Calculated properties

tetragonal Sc2AuIn (space group P4/mmm), under 1 GPa pressure by HSE03 → calculated band gap 0.00 eV
monoclinic Cu2ZnSnS2TeSe (space group Cm) by HSE12 → calculated band gap 0.97 eV
tetragonal RhNiP (space group P4/nmm) by r2SCAN → DOS near EF (about ±0.2 eV) 0.123 states/eV per atom, direction-averaged Drude plasma frequency 3.187 eV, basal-plane Drude plasma energy ħω_p 3.242 eV, bare c-axis plasma frequency ωp,c 3.073 eV, direction-averaged ρλ 31.43 10⁻¹⁶ Ω m², ρλ perpendicular to the c-axis 29.90 10⁻¹⁶ Ω m²
tetragonal Sc2ZrGaC (space group P4/mmm) by PET-OMat-S (machine-learned potential) → single-crystal elastic constant C44 75.38 GPa, Poisson's ratio (Voigt–Reuss–Hill average) 0.187, longitudinal sound velocity vl (polycrystalline) 6.864 km s⁻¹, polycrystalline shear wave velocity 4.258 km s⁻¹, θD^el 533.1 K
TaAg2Cu3 (space group P4mm), at 8 GPa by r2SCAN → calculated band gap 0.00 eV
hexagonal BaMgPH (space group P6_3mc), biaxial ε∥ = -3%, (0001) plane by PBEsol+D3(BJ)+SOC → calculated band gap 0.89 eV
tetragonal TiTaCu2Ge4 (space group P4mm) by PBEsol → single-crystal elastic constant C33 222.2 GPa, single-crystal elastic constant C44 103.3 GPa, Poisson's ratio (Voigt–Reuss–Hill average) 0.246, longitudinal sound velocity vl (polycrystalline) 5.418 km s⁻¹, polycrystalline shear wave velocity 3.146 km s⁻¹, θD^el 424.6 K
orthorhombic Ga2Al2N3As (space group Cmm2) by HSE06 → formation energy from the elements -0.55 eV/atom
cubic GaB3N4 (space group P-43m) by r2SCAN → volume 7.2 Å³ per atom
orthorhombic LaRhNi (space group Imma) by BLYP (remark: doubtful: it includes the strain energy of another functional's geometry) → formation energy from the elements -0.52 eV/atom
orthorhombic InGa2Al3P6 (space group Pmm2) by GFN1-xTB (tight binding) → θD^el 388.4 K
trigonal B4N2PAs (space group P3m1), under 12 GPa pressure by GFN1-xTB (tight binding) → volume 8.9 Å³ per atom